Computed values

Compound & Space group & Theory & Remark & Result \\
\hline
monoclinic AgCs$_2$LiO$_4$Th & Cm, monoclinic & DFT (PBEsol) & doubtful & hole effective mass m$_h$* harmonically averaged over directions 2.133 m0 \\
monoclinic MgPb$_2$S$_3$SeSn & Pm, monoclinic & hybrid DFT (HSE06) & - & hole effective mass m$_h$* harmonically averaged over directions 0.191 m0; energy of mixing ΔE$_{mix}$ (reference states: MgPb$_2$SnS$_4$ and MgPb$_2$SnSe$_4$, both in space group P2/m) 0.726 meV atom⁻¹ \\
CaSb2ZrO6 & R3 & TM & doubtful & hole effective mass m$_h$* harmonically averaged over directions 9.263 m0 \\
rhombohedral Cd$_4$MgSe$_2$Te$_3$ & R3m, rhombohedral & DFT (PBEsol) & doubtful: the gap is so narrow that the bands may be inverted & hole effective mass m$_h$* harmonically averaged over directions 0.159 m0 \\
trigonal Al$_2$As$_6$Ga$_3$Tl & P3m1, trigonal & DFT (r2SCAN) & doubtful: the gap is so narrow that the bands may be inverted & hole effective mass m$_h$* harmonically averaged over directions 0.119 m0 \\
monoclinic Mg$_2$OS$_3$ & P2$_1$, monoclinic & DFT-LDA & - & hole effective mass m$_h$* harmonically averaged over directions 0.935 m0 \\
Cs3AuBr2 & I4/mmm & WC & - & hole effective mass m$_h$* harmonically averaged over directions 0.920 m0 \\
K3Ta2PO9 & P-3m1 & MVS & doubtful & hole effective mass m$_h$* harmonically averaged over directions 1.346 m0 \\
RbK4AuAs2 & R-3m & DFT (PBEsol) & doubtful & hole effective mass m$_h$* harmonically averaged over directions 0.820 m0 \\
rhombohedral Al$_3$O$_6$Sc & R-3, rhombohedral & r2SCAN+D3(BJ) & doubtful & hole effective mass m$_h$* harmonically averaged over directions 3.627 m0 \\
triclinic copper niobate & P-1, triclinic & optPBE-vdW & not the ground state; doubtful: the gap is so narrow that the bands may be inverted & hole effective mass m$_h$* harmonically averaged over directions 1.312 m0 \\
CsKCd2As2 & P4mm & mTASK & - & hole effective mass m$_h$* harmonically averaged over directions 0.544 m0 \\
rhombohedral Na$_4$Sb$_2$Zn & R-3m, rhombohedral & DFT (r2SCAN) & - & hole effective mass m$_h$* harmonically averaged over directions 0.620 m0 \\
rhombohedral Ga$_2$GeO$_6$Zn & R3, rhombohedral & DFT (r2SCAN) & - & hole effective mass m$_h$* harmonically averaged over directions 2.026 m0 \\
triclinic Al$_2$O$_{11}$Si$_3$Sn & P1, triclinic & HSE06+D3(BJ) & - & hole effective mass m$_h$* harmonically averaged over directions 3.546 m0; maximum zone-centre phonon frequency ω$_{max}$ of the modelled cell 1134 cm⁻¹ \\
triclinic AlAsGaIn$_2$Sb$_3$ & P1, triclinic & r2SCAN-L & - & hole effective mass m$_h$* harmonically averaged over directions 0.072 m0; energy of mixing ΔE$_{mix}$ (reference states: In$_3$AlSb$_3$As and Ga$_3$AlSb$_3$As, both in space group Cm) 1.122 meV atom⁻¹ \\